Calculations on rhombohedral CoNi3CaO8 (R-3m, #166) with r²SCAN+U yield a volume of 11.5 Å³/atom.